Within LDA, Pt2Au19Cu14 (space group R-3) (large pair separation) is found to have a N(E) within ~0.4 eV of E_F of 0.298 states/eV per atom. Within HSE06, a (100)-oriented Cs2MgI4 surface (space group I4/mmm) (film thickness 11.6 Å) is found to have a surface formation energy of 0.09 J/m2. A substitutional C impurity at the O site (1-fold site) in tetragonal PbTiO3 (space group P4mm) (substitution level 1/18) was studied in PBEsol, where its net μ_spin per cell equals 2 μ_B and its largest atomic spin magnetic moment equals 0.815 μ_B. The neutral W vacancy in WRh5 (space group P-62m) (36-site supercell) was studied in PBEsol, where its N(E) within ~0.4 eV of E_F equals 1.123 states/eV per atom. Within PBEsol+DMFT, Fe6CoSi (space group P4/mmm) is found to have a largest long-lived d-shell local moment in the paramagnetic state of 2.218 μ_B and a largest instantaneous d-electron local moment of 2.536 μ_B. The (001) surface of DyAlO3 (space group Pnma) (5.2 Å film) was studied in PBEsol, where its largest atomic spin magnetic moment equals 4.801 μ_B. Within PET-OMat-S (machine-learned potential), Mg2ScSn3 (space group Cmmm) is found to have a ΔH_f of -0.30 eV atom⁻¹. A substitutional Ir impurity at the Co site in ScHfRuCo (space group F-43m) (substitution level 1/8) was studied in HSE06 (remark: doubtful: the cells may be in different spin or electronic states, so their differences needn't come from the stated change), where its N(E) within ~0.4 eV of E_F equals 0.346 states/eV per atom and its net μ_spin per cell equals 3.449 μ_B. ScTiCu4InGa (space group P4/mmm) was studied in PBEsol, where its volume equals 15.1 A^3/atom. Within r²SCAN+SOC, Sr2Zn4InAl3 (space group P-4m2) is found to have a N(E) within ~0.4 eV of E_F of 0.356 states/eV per atom. Sn substituting for Fe in SrAcFeO4 (space group I4mm) (1 in 5) was studied in r²SCAN, where its N(E) within ~0.4 eV of E_F equals 0.199 states/eV per atom, its degree of spin polarisation around E_F equals -95.34 %, its net μ_spin per cell equals 19 μ_B and its largest atomic spin magnetic moment equals 3.874 μ_B. Within r²SCAN, a substitutional Ta impurity at the Ti site in gamma-CuTi-type TiAg (substitution level 1/16) is found to have a N(E) within ~0.4 eV of E_F of 0.579 states/eV per atom. A substitutional Ni impurity at the Pd site in Pd2B (space group Pnnm) (25% Ni doping) was studied in r²SCAN+SOC, where its N(E) within ~0.4 eV of E_F equals 0.284 states/eV per atom. a (110)-oriented Y2ZnAl surface (space group Fm-3m) (film thickness 7.5 Å) was studied in HSE06 (remark: doubtful), where its N(E) within ~0.2 eV of E_F equals 0.531 states/eV per atom. A substitutional Mn impurity at the Ti site in TiTaCr4 (space group F-43m) (substitution level 1/4) was studied in TM, where its substitution energy E_sub equals 1.21 eV. Within PBEsol+D3(BJ), a (010)-oriented B4PAs2Sb surface (space group Cm) (film thickness 8.5 Å) is found to have an electron affinity of 4.87 eV. Within HSE06, a substitutional Al impurity at the Sn site (site 2 of 2) in SrCa3Sn4O12 (space group Pm) (substitution level 1/8) is found to have a computed maximum bandgap in the neighbourhood of the Fermi energy of 2.691 eV, a computed energy of the lowest unoccupied state relative to the highest occupied state of 1.405 eV, a net μ_spin per cell of 1 μ_B and a largest atomic spin magnetic moment of 0.474 μ_B. Within r²SCAN, the (110) surface of Cs2KRhCl6 (space group Fm-3m) (11.2 Å film) is found to have a computed bandgap energy of 1.59 eV. The neutral Co vacancy (site 2 of 4) in Ti3TaCo8 (space group R3m) (36-atom supercell, elemental reference states) was studied in PBEsol, where its formation energy E_f equals 2.09 eV. A substitutional Br impurity at the O site (site 4 of 8) in SiO2 (space group C2/m) (substitution level 1/24) was studied in r²SCAN, where its computed maximum bandgap in the neighbourhood of the Fermi energy equals 2.124 eV and its computed energy of the lowest unoccupied state relative to the highest occupied state equals 1.626 eV. Experiment gives undoped SiO2 (amorphous, fused silica) a band gap of 8.7 eV. A (100) film of Zn2Ge3O8 (about 10 Å thick (on the ordered crystal's own axes)) was studied in HSE12s, where its computed bandgap energy equals 4.99 eV. Neutral antisite Pt on the Hf sublattice in Hf2TiPt9 (space group P4/mmm) (48-site supercell) was studied in r²SCAN, where its N(E) within ~0.4 eV of E_F equals 0.394 states/eV per atom. MgZn2S2Se (space group Imm2) was studied in BEEF-vdW, where its computed direct gap E_g,dir equals 2.179 eV. Within r²SCAN, HfRh2Zn (space group P4/mmm) is found to have a N(E) within ~0.4 eV of E_F of 0.173 states/eV per atom.